Computed values

According to B3LYP-D4/C-PCM, the aqueous cleavage of the Si-H bond of Si(OSiH3)3-H (a cluster model of silicon's native oxide) by water (helped by ethylenediamine) (3 additional explicit water molecules, 1 M etchant, associative mechanism) (remark: this method missed its lab check) has a Gibbs free energy increase at 25 °C between the two points that define the ωB97M-V barrier of 69.4 kJ mol⁻¹.

According to ωB97M-V//ωB97X-D3(BJ), the reaction IrF(CO)3(g) + e⁻ → Ir(CO)3⁻(g) + F(g) (remark: not checked against measurements; far from the other functionals) has a thermodynamic energy threshold E_thr at 0 K of 2.29 eV.

According to DFT-r2SCAN, MnP-type RhSi(010) roughened by a half-monolayer strip of its own atoms between two straight steps (steps about 12.8 Å apart, 142 Å² surface cell) (remark: not checked against measurements) has a k∥-conserving fraction of electron reflection of 0.57 and an electron band-switching probability on reflection of 0.53.

According to detailed balance with unit sticking on optB88-vdW//rev-vdW-DF2, Cl(ads) as an atomic adsorbate on Si-terminated NiSi2(111) (remark: the same calculation in rev-vdW-DF2 missed its lab check on binding energies) has a log10 k_des (s⁻¹) at 200 °C of -23.5, a log10 k_des (s⁻¹) at 300 °C of -16.9 and a log10 k_des (s⁻¹) at 400 °C of -12.4.

According to HSE06 on r2SCAN geometries, P-4m2 Si3Ge with 3.8×10²⁰ As atoms/cm³ occupying 3.12% of the Ge positions (non-SOC calculation, ordered alloy host at its undoped r2SCAN lattice constants, periodic neutral impurity array) (remark: this method missed its lab check) has an optical effective mass along the c axis (undoped host, rigid bands, same electron concentration) of 0.350 mₑ and an optical effective mass perpendicular to the c axis (undoped host, rigid bands, same electron concentration) of 0.470 mₑ.

At the RPBE//r2SCAN+rVV10 level, the reaction SiH4(g) + Cl* → H* + SiH3Cl(g) (exchange with a surface group; the two bonds swap partners) at a surface Si atom on Cl-covered Si(111) (1.15 nm² cell) (remark: not checked against measurements) shows a precursor-state adsorption energy before reaction (negative = bound) of 0.06 eV, a reaction energy after desorption of the gaseous product, relative to the separated reactants of -0.29 eV, a ΔE_rxn from the separated reactants to the adsorbed products, prior to desorption of -0.20 eV and a ΔE_des of the gaseous product of -0.09 eV.

According to r2SCAN-D4//PBE0-D3(BJ), the gas-phase reaction GaH3(NH2Me) → GaH3 + MeNH2 (remark: this method missed its lab check) has a bond-breaking enthalpy at 298 K of 103.5 kJ mol⁻¹.

According to DFT-r2SCAN, Ta at a Σ17(530)[001] STGB of bcc Mo (Γ = 1/0.87 atoms/nm²) (remark: not checked against measurements) has a free surface segregation energy E_seg (bulk Mo substitutional reference, most stable site on either fracture surface, exothermic negative) of -0.01 eV.